Calculated properties

Task: estimate the LDA result for Ba3SrNb2O9 [No. 164] (+3% (0001) biaxial strain, out-of-plane dimension fixed).
Answer: hole effective mass (harmonic mean over directions) 1.698 m_0, E_strained − E_unstrained 23.99 meV atom⁻¹ and mean biaxial stress (tension positive) 7.913 GPa

Task: estimate the LDA result for BeSrF4 [No. 59] (remark: doubtful).
Answer: hole effective mass (harmonic mean over directions) 4.370 m_0

Task: estimate the r2SCAN result for ordered GeS0.25Se1.75 [No. 5].
Answer: hole effective mass (harmonic mean over directions) 0.535 m_0

Task: estimate the r2SCAN result for ilmenite sodium metaantimonate (under biaxial strain of -1% in the (0001) plane) (remark: doubtful).
Answer: hole effective mass (harmonic mean over directions) 4.146 m_0